Calculated properties

An interstitial Na atom in 1T-HfS<sub>2</sub> (using elemental reference phases for the atomic chemical potentials) was studied in DFT-HSE06 (remark: a lower state may be missing; not checked against measurements), where its midgap formation energy equals -1.79 eV, its stable charge state q at midgap E<sub>F</sub> equals 1 e and its formation energy in the +1 charge state with the Fermi level at the valence band maximum equals -2.71 eV.
the aqueous half-reaction [CrO3Cl]⁻ + 2 H2O + 3 H⁺ + 3 e⁻ ⇌ [CrCl(OH)3(H2O)2]⁻ was studied in r2SCAN-D4/SMD//B3LYP-D4 with no outer waters (remark: the same calculation in ωB97M-V/SMD missed its lab check; the method's mean absolute error on like measurements is 0.26 V), where its standard-state reduction potential referenced to SHE equals 0.49 V.
The reaction O-H* + RuO4 → O-RuO3(OH)* at a full inhibitor layer of 1,2,4-triazole (bound by triazole + OH* → C2H2N3* + H2O; 3.4 per nm²), less one molecule per cell, on amorphous SiO<sub>2</sub> with 4.1×10¹⁴ OH/cm² (surface cell area 1.45 nm²) was studied in HSE06-D3(BJ)//r2SCAN+rVV10 (remark: not checked against measurements; one patch of a glass that a learned potential made; the slab has a lower form), where its transition-state energy referenced to the reactants at infinite separation equals 0.99 eV, its surface reaction barrier starting from the adsorbed state equals 1.54 eV and its change in transition-state energy on inhibition, inhibited minus uninhibited, most favourable site on each surface equals 0.19 eV.
Bi-for-N substitution in a suspended h-BN monolayer was studied in DFT-HSE06 (remark: such sites, shapes and spins missed their lab check), where its spin magnetic moment per supercell, charge state -1 equals 1 μ_B, its nearest-neighbor Bi–B distance in charge state -1 equals 2.35 Å and its Bader charge on Bi (q = -1) equals -0.10 e.
Within r2SCAN+rVV10, a single molybdenum adatom on W(110) whose surface layer is a quarter Ni (remark: not checked against measurements; the added element's arrangement is assumed) is found to have an adatom migration barrier for hopping in the most favourable direction of 1.276 eV and an energy barrier for the exchange mechanism with a surface atom of 1.588 eV.
Within rev-vdW-DF2//r2SCAN+rVV10, the reaction EtSH → SEt* + H* (by S-H scission, with the H going to the surface's N; EtSH = ethanethiol) on bare TiN(100) surface (surface cell area 1.16 nm²) (remark: r2SCAN+rVV10 missed its lab check on barriers) is found to have a surface reaction barrier starting from the adsorbed state of 0.31 eV and a transition-state energy referenced to the reactants at infinite separation of -0.44 eV.
Within r2SCAN + T-matrix and Boltzmann transport, an As-for-Ga substitution in monoclinic Ga<sub>2</sub>O<sub>3</sub> (Ga_oct site, charge state +2, scattering by free carriers not included, isotropic average) (remark: this method missed its lab check on dopants that give free carriers; the defect's scattering is probably a little low) is found to have a lattice heat conductivity for 1 × 10¹⁷ defects per cubic centimetre at 300 K of 18.7 W/m·K, a lattice thermal conductivity κ<sub>L</sub> (300 K, 1e18 defects/cm³) of 18.7 W/m·K, a κ<sub>ph</sub> (T = 300 K, n<sub>def</sub> = 1 × 10¹⁹ cm⁻³) of 18.6 W/m·K, a κ<sub>latt</sub>(300 K) at a defect concentration of 1×10²⁰ cm⁻³ of 17.3 W/m·K and a κ<sub>lat</sub>(300 K) at a defect concentration of 1×10²¹ cm⁻³ of 12.0 W/m·K.
Within DD-r2SCAN, Ir on In's site in zinc-blende InP (F-43m) (net spin 1 μB at charge +1 and 2 μB at charge 0) (remark: the spin is unsure; such values missed their lab check) is found to have a Franck–Condon shift d<sub>FC</sub> in charge state +1, from the geometry of charge state 0 of 0.17 eV, a mean number of phonons emitted (Huang–Rhys factor) on relaxing in charge state +1 from the charge 0 geometry of 11, a 1D effective phonon energy ħΩ, charge +1, +1/0 CCD of 14 meV, a Franck–Condon shift d<sub>FC</sub> in charge state 0, from the geometry of charge state +1 of 0.17 eV, a mean number of phonons emitted (Huang–Rhys factor) on relaxing in charge state 0 from the charge +1 geometry of 11 and a 1D effective phonon energy ħΩ, charge 0, +1/0 CCD of 14 meV.
A free-standing (100) nanofilm (thickness 0.63 nm) of Mo (Im-3m, #229) (slab of 4 atomic layers, ordered H adlayer (10.1 atoms/nm²) on the top surface, 300 K, transport along [001]) was studied in RPBE on rescaled r2SCAN geometries (remark: not checked against measurements; for the clean film: functionals differ widely on its moments), where its ballistic conductance normalised by that of the bare film for the same transport direction equals 0.821.
Pca2₁ Hf<sub>0.5</sub>Zr<sub>0.5</sub>O<sub>2</sub> with Y on 12.5% and W on 6.25% of the cation sites (no applied stress, one SQS realization with cell contents Hf<sub>13</sub>Zr<sub>13</sub>Y<sub>4</sub>W<sub>2</sub>O<sub>64</sub>) was studied in r2SCAN+rVV10 (remark: not checked against measurements), where its a lattice parameter equals 5.284 Å, its b-axis length equals 5.071 Å and its c equals 5.093 Å.
BiPh3 adsorbed on hydroxylated α-Al2O3(0001), with 15.3 bridging OH per nm² (molecular adsorption, coverage 0.73 nm⁻²) was studied in HSE06-D3//r2SCAN+rVV10 (remark: not checked against measurements), where its binding energy to the surface (negative if bound) equals -1.38 eV.
Within HSE06 on r2SCAN+rVV10 geometries, perovskite-phase CaHfO<sub>3</sub> ((110)-oriented film under -2% biaxial strain, Pnma phase) (remark: not checked against measurements) is found to have a calculated bandgap energy of 6.15 eV.